Simulation summary

Q: What does DFT (r2SCAN) give for orthorhombic TaAlB [Cmcm, orthorhombic]?
A: The density of states within about 0.4 eV of the Fermi level is 0.322 states/eV per atom.

Task: estimate the SCAN0 result for Na2PtS2 [Cmc21].
Answer: calculated smallest direct gap 3.776 eV

Q: What does DFT (LDA) give for tetragonal Nb3Zn2In [P4/mmm, tetragonal]?
A: The density of states within about 0.2 eV of the Fermi level is 0.513 states/eV per atom.

Q: What does DFT (r2SCAN) give for Zr4SbC2As [P-6m2]?
A: The calculated band gap is 0.00 eV.

Q: What does DFT (r2SCAN) give for antifluorite Mg2C (remark: without LO-TO splitting)?
A: The highest zone-center phonon frequency is 415 cm⁻¹.

Task: estimate the r2SCAN+D3(BJ) result for monoclinic NbOFBr2 [C2, monoclinic].
Answer: volume 23.3 Å³ per atom

Task: estimate the DFT (PBEsol) result for tetragonal Hf3Sc3Ru4Ga2 [I4/mmm, tetragonal].
Answer: density of states within about 0.4 eV of the Fermi level 0.335 states/eV per atom, shear modulus (Hill average) 77.24 GPa, Young's modulus (Hill average) 197.8 GPa, highest zone-centre vibration of the computed cell 286.2 cm⁻¹, energy of mixing from Sc3Ru2Ga and Hf3Ru2Ga in the P4/mmm structure -51.90 meV/atom and Poisson's ratio (Hill average) 0.280

Task: estimate the hybrid DFT (HSE06) result for Be2Au [Fd-3m].
Answer: calculated band gap 0.00 eV